DFT results

Calculations on a Cl substitutional on Te (next to 3 As) in Ge2As2Te5 (P-3m1, trigonal) (Cl doping level: 20%) with HSE06 hybrid DFT yield a theoretical highest occupied to lowest unoccupied eigenvalue gap of 0.000 eV.
Calculations on a Zn substitutional on Ag in Ag2SeO4 (silver selenate) (Fddd, orthorhombic) (substituted fraction x = 1/8) with DFT-LDA yield a theoretical highest occupied to lowest unoccupied eigenvalue gap of 0.000 eV.
Calculations on the neutral Se vacancy (site 3 of 8) in SnGeSe2 (Cm, monoclinic) (supercell of 48 atoms) with HSE06 hybrid DFT yield a theoretical highest occupied to lowest unoccupied eigenvalue gap of 0.000 eV.
Calculations on the neutral Si vacancy (site 3 of 3) in SnGe8Si3 (Pm, monoclinic) (supercell of 24 atoms) with DFT (PBEsol) yield a theoretical highest occupied to lowest unoccupied eigenvalue gap of 0.000 eV.
Calculations on a Rh substitutional on Pb in pyrite-type lead dioxide (Pa-3, cubic) (substituted fraction x = 1/8) with sX-LDA (remark: doubtful: the moment doesn't fit the electron count, so bands are partly filled on this k-mesh) yield a theoretical highest occupied to lowest unoccupied eigenvalue gap of 0.000 eV, a total spin moment ms of the cell of 1.25 μB and a maximum site-projected spin moment of 1.014 μB.
Calculations on the neutral Sb vacancy (site 5 of 6) in Al4GaInSb6 (P1, triclinic) (supercell of 24 atoms) with r2SCAN meta-GGA yield a theoretical highest occupied to lowest unoccupied eigenvalue gap of 0.000 eV.
Calculations on a Bi substitutional on Ti in MgTi2O5 (magnesium dititanate) (C2/c, monoclinic) (substituted fraction x = 1/12) with r²SCAN50 yield a theoretical highest occupied to lowest unoccupied eigenvalue gap of 3.925 eV, a total spin moment ms of the cell of 1 μB and a maximum site-projected spin moment of 0.198 μB.
With HSE06 hybrid DFT, we obtain for the neutral Br vacancy (4-fold site) in KBr3 (potassium tribromide) (R-3m, rhombohedral) (supercell of 32 atoms) a theoretical highest occupied to lowest unoccupied eigenvalue gap of 1.962 eV, a total spin moment ms of the cell of 1 μB and a maximum site-projected spin moment of 0.431 μB.
Calculations on a Ga substitutional on Hg (site 1 of 3) in Hg5BeTe6 (Cm, monoclinic) (substituted fraction x = 1/15) with r2SCAN meta-GGA yield a theoretical highest occupied to lowest unoccupied eigenvalue gap of 0.000 eV.
With DFT (PBEsol), we obtain for an Al substitutional on Hg (next to 1 S, 1 Se and 2 Te) in Hg4SSe2Te (P1, triclinic) (substituted fraction x = 1/16) a theoretical highest occupied to lowest unoccupied eigenvalue gap of 0.000 eV.
With HSE06+D3(BJ), we obtain for a neutral Se vacancy (site 1 of 4) in SnPt2S2Se4 (Cm) (36-atom cell) a theoretical highest occupied to lowest unoccupied eigenvalue gap of 0.720 eV.
Calculations on K substituting for Ba in BaCuP2O7 (P-1) (1 in 4) with HSE12 yield a theoretical highest occupied to lowest unoccupied eigenvalue gap of 0.508 eV, a total spin moment ms of the cell of 3 μB and a maximum site-projected spin moment of 0.815 μB.
With WC, we obtain for Cd3STe2 (P3m1, trigonal) a theoretical highest occupied to lowest unoccupied eigenvalue gap of 0.062 eV.
Calculations on the neutral Li vacancy in FeLi2Br4 (Cmmm, orthorhombic) (supercell of 28 atoms) with optPBE-vdW yield a theoretical highest occupied to lowest unoccupied eigenvalue gap of 0.000 eV.
With DFT (PBEsol), we obtain for a Pb substitutional on Y in AlYN2 (Pna2_1, orthorhombic) (substituted fraction x = 1/8) a theoretical highest occupied to lowest unoccupied eigenvalue gap of 0.000 eV.
Calculations on the neutral U vacancy (site 1 of 2) in U2CaSrO8 (P2/m, monoclinic) (supercell of 24 atoms) with B3PW91 yield a theoretical highest occupied to lowest unoccupied eigenvalue gap of 3.214 eV, a total spin moment ms of the cell of 2 μB and a maximum site-projected spin moment of 0.738 μB.